Crystal & Functional & Shortest Zr-O bond length to the leaving ligand in the reactant [Å] & Longest Zr-O bond length to the leaving ligand in the reactant [Å] & Total Mayer-Wiberg bond order to the leaving ligand & Bader charge of the leaving ligand in the reactant [e] & Vertical bond dissociation energy, electronic energy only [kJ/mol] \\
\hline
gas-phase reaction ZrCl3(O2CH) → ZrCl3 + O2CH & PBE0-D3(BJ) & 2.172 & 2.229 & 0.85 & -0.68 & 550 \\